[r²SCAN] Rb2SnSi3O9 (space group P6_3/m): average volume of rubidium atoms by Bader partitioning = 25.1 Å³, average volume of tin atoms by Bader partitioning = 9.4 Å³, average volume of silicon atoms by Bader partitioning = 2.8 Å³, average volume of oxygen atoms by Bader partitioning = 16.2 Å³
[r²SCAN] SrZr(BO3)2 (space group R-3): average volume of strontium atoms by Bader partitioning = 17.2 Å³, average volume of zirconium atoms by Bader partitioning = 10.0 Å³, average volume of boron atoms by Bader partitioning = 1.6 Å³, average volume of oxygen atoms by Bader partitioning = 15.4 Å³
[r²SCAN] AgBiGe2S6 (space group C2/c): average volume of silver atoms by Bader partitioning = 20.3 Å³, average volume of bismuth atoms by Bader partitioning = 22.8 Å³, average volume of germanium atoms by Bader partitioning = 13.4 Å³, average volume of sulfur atoms by Bader partitioning = 27.8 Å³
[r²SCAN] Ba4LaTiNb3O15 (space group P3m1): average volume of barium atoms by Bader partitioning = 20.8 Å³, average volume of lanthanum atoms by Bader partitioning = 19.5 Å³, average volume of titanium atoms by Bader partitioning = 7.1 Å³, average volume of niobium atoms by Bader partitioning = 9.0 Å³, average volume of oxygen atoms by Bader partitioning = 12.8 Å³
[r2SCAN+rVV10] TaClF8 (space group Pcca): average volume of tantalum atoms by Bader partitioning = 8.7 Å³, average volume of chlorine atoms by Bader partitioning = 13.7 Å³, average volume of fluorine atoms by Bader partitioning = 15.1 Å³
[r2SCAN+U] CuTcO4Br (space group C2/m): average volume of copper atoms by Bader partitioning = 12.1 Å³, average volume of technetium atoms by Bader partitioning = 11.1 Å³, average volume of oxygen atoms by Bader partitioning = 16.4 Å³, average volume of bromine atoms by Bader partitioning = 32.1 Å³
[r2SCAN+U] cobalt manganese platinum oxide CoMnPtO6 (space group P-31c): average volume of cobalt atoms by Bader partitioning = 6.8 Å³, average volume of manganese atoms by Bader partitioning = 7.1 Å³, average volume of platinum atoms by Bader partitioning = 11.3 Å³, average volume of oxygen atoms by Bader partitioning = 10.0 Å³
[r²SCAN] barium magnesium fluoride BaMgF4 (space group Cmc2_1): average volume of barium atoms by Bader partitioning = 23.2 Å³, average volume of magnesium atoms by Bader partitioning = 4.5 Å³, average volume of fluorine atoms by Bader partitioning = 14.8 Å³
[r2SCAN+rVV10] barium copper selenide BaCuSe2 (space group P4/nmm): average volume of barium atoms by Bader partitioning = 26.5 Å³, average volume of copper atoms by Bader partitioning = 13.0 Å³, average volume of selenium atoms by Bader partitioning = 30.4 Å³
[r²SCAN] Pt-Zn-Ga compound Pt2Zn2Ga (space group P-3m1): average volume of platinum atoms by Bader partitioning = 21.0 Å³, average volume of zinc atoms by Bader partitioning = 13.3 Å³, average volume of gallium atoms by Bader partitioning = 12.2 Å³
[r²SCAN] Na2Y3(TeO3)4Cl3 (space group C2/c): average volume of sodium atoms by Bader partitioning = 9.1 Å³, average volume of yttrium atoms by Bader partitioning = 12.2 Å³, average volume of tellurium atoms by Bader partitioning = 18.5 Å³, average volume of chlorine atoms by Bader partitioning = 31.0 Å³, average volume of oxygen atoms by Bader partitioning = 14.5 Å³
[r2SCAN+rVV10] RaSnS2 (space group P21/c): average volume of radium atoms by Bader partitioning = 30.9 Å³, average volume of tin atoms by Bader partitioning = 27.9 Å³, average volume of sulfur atoms by Bader partitioning = 31.8 Å³
[r²SCAN] strontium gallium hydride SrGaH5 (space group Pnma): average volume of strontium atoms by Bader partitioning = 19.1 Å³, average volume of gallium atoms by Bader partitioning = 14.7 Å³, average volume of hydrogen atoms by Bader partitioning = 10.9 Å³
[r²SCAN] Mn-Ru-Al compound MnRu5Al6 (space group Immm): average volume of manganese atoms by Bader partitioning = 13.1 Å³, average volume of ruthenium atoms by Bader partitioning = 23.0 Å³, average volume of aluminum atoms by Bader partitioning = 5.5 Å³
[r2SCAN+rVV10] C13H13NOSe (space group P-1): average volume of carbon atoms by Bader partitioning = 10.1 Å³, average volume of hydrogen atoms by Bader partitioning = 6.1 Å³, average volume of oxygen atoms by Bader partitioning = 16.7 Å³, average volume of nitrogen atoms by Bader partitioning = 11.1 Å³, average volume of selenium atoms by Bader partitioning = 36.3 Å³
[r²SCAN] La5YAl6 (space group Immm): average volume of lanthanum atoms by Bader partitioning = 25.3 Å³, average volume of yttrium atoms by Bader partitioning = 18.1 Å³, average volume of aluminum atoms by Bader partitioning = 29.7 Å³